First-principles data

compound & space group & system & theory & remark & out-of-plane strain ε$_{⊥}$ for the (001) orientation [%] \\
\hline
ordered Ge$_{0.5}$Si$_{0.5}$O$_{2}$ & I4$_{1}$md & biaxial ε$_{∥}$ = +0.5%, (001) plane & PBEsol & - & -0.275 \\
Ba$_{3}$HfSn$_{2}$O$_{9}$ & P4/mmm & biaxial ε$_{∥}$ = -3%, (001) plane & r²SCAN & - & 1.947 \\
ZrNbN$_{2}$ & I4$_{1}$/amd & biaxial ε$_{∥}$ = +3%, (001) plane & LDA & - & -1.077 \\
HgMnTe$_{2}$ & P$\bar{4}$m2 & biaxial ε$_{∥}$ = +0.75%, (001) plane & PBE & - & -1.025 \\
Ca$_{3}$Cu$_{2}$FeO$_{6}$ & P4/mmm & biaxial ε$_{∥}$ = +0.5%, (001) plane & PBEsol & - & -0.223 \\
LuCu$_{4}$Al$_{8}$ & I4/mmm & biaxial ε$_{∥}$ = +1%, (001) plane & r²SCAN & - & -0.454 \\
Ba$_{2}$FeNbO$_{6}$ & P4/mmm & biaxial ε$_{∥}$ = -3%, (001) plane & PBEsol & not the ground state & 3.366 \\
BaCaLuAsO$_{6}$ & P4$_{2}$/mmc & biaxial ε$_{∥}$ = +1%, (001) plane & PBE & - & -0.557 \\